{"formula": "N_O in low-density a-InGaZnO4 (5.53 g/cm³)", "case": "host O site with Zn/Ga/In/In neighbours originally at 1.82/1.90/2.21/2.49 Å", "xc": "DD-PBE0", "remark": "a learned potential made the glass; not checked against measurements, and a related check on crystals missed; a single hole may be bound too weakly; one site in one model", "E_c − ε(+/0) [eV]": 2.38, "E_c − ε(0/-) [eV]": 1.63, "ε(+/0) − E_v [eV]": 1.13, "ε(0/-) − E_v [eV]": 1.88}